Computed values

gaseous tris(dimethylamido)(methyl)tin (SnMe(NMe2)3), N atom (bonded to 2 C and Sn; one of 3 alike), free gas-phase molecule
functional: r2SCAN on r2SCAN+rVV10 geometries
Bader charge on N in the ground state: -1.30 e
Q_Bader of N (final state, incl. core-hole charge): -1.19 e

α-cristobalite SiO2(101) surface with 4.9 single silanol groups per nm², N atom (in C7H11HfN; bonded to 2 C and Hf; accepting an H bond from O) of the adsorbed product of the step O-Hf(C5H5)(NMe2)2* + H → O-Hf(C5H5)(NMe2)* + HNMe2 (earlier: HfCp(NMe2)3 binds at O-H and loses NMe2 as HNMe2), adsorbed at an areal density of 0.61/nm²
functional: r2SCAN on r2SCAN+rVV10 geometries
remark: the product may have lower forms
Bader charge on N in the ground state: -1.28 e
Q_Bader of N (final state, incl. core-hole charge): -1.20 e
core-hole-induced increase in the adsorbate's Bader electron count (overestimates CT): 0.18

beta-Si3N4 (#176), substitutional magnesium impurity at the silicon site next to an oxygen interstitial, charge -2, atom: N with 1 O at 1.51 Å, 2 Si at 1.71 Å and 1 Mg at 2.02 Å, 1.5 Å from the defect
functional: DFT-r2SCAN
ground-state Bader charge of N: -1.56 e
Bader charge difference Δq of N (defective minus pristine crystal): 0.75 e

a-InGaZnO4 with OH coverage of 6.9 nm⁻², N atom (in C10H31N5Ta; bonded to 2 C and Ta; one of 3 alike) of reacted Ta(NMe2)5 (turned into C10H31N5Ta (with H from the slab, on Ga and O)), adsorbed at an areal density of 0.86/nm²
functional: r2SCAN on r2SCAN+rVV10 geometries
remark: one small patch, and a learned potential made the glass; the surface is metastable, as it has a lower form; other products may be lower
Bader charge on N in the ground state: -1.27 e
Q_Bader of N (final state, incl. core-hole charge): -1.19 e
core-hole-induced increase in the adsorbate's Bader electron count (overestimates CT): 0.16
highest minus lowest initial-state N 1s core-level shift (CLS) among like atoms: 0.19 eV

monoclinic HfO2(010) between TiN(001) electrodes, N atom (bonded to 5 Ti at 2.03 to 2.11 Å; in the electrode's outer plane) in a stack
functional: DFT-r2SCAN
remark: one small model of the interface; the stack has a lower, rebuilt form
Bader charge on N in the ground state: -1.70 e

clean (100)-oriented TiN surface, N atom (bonded to 2 C and Si, and to Ti of the surface) of intact adsorbed trimethyl(pyrrolidino)silane, adsorbed at an areal density of 0.86/nm²
functional: r2SCAN on r2SCAN+rVV10 geometries
remark: the hole is probably overscreened in this small cell
Q_Bader of N (final state, incl. core-hole charge): -1.29 e
core-hole-induced increase in the adsorbate's Bader electron count (overestimates CT): 0.41

monoclinic HfO2, substitutional carbon impurity at the oxygen site next to a substitutional nitrogen impurity at the oxygen site, charge +3, on the O site with 3 Hf at 2.04 to 2.14 Å, atom: N with 1 C at 1.18 Å and 3 Hf at 2.33 to 2.77 Å, part of the defect
functional: DFT-r2SCAN
ground-state Bader charge of N: -1.54 e

pristine copper (111) substrate, N atom (bonded to 2 C and Si, and to Cu of the surface; one of 2 alike) of intact adsorbed SiMe2(NMe2)2, adsorbed at an areal density of 1.14/nm²
functional: r2SCAN on r2SCAN+rVV10 geometries
Bader charge on N in the ground state: -1.46 e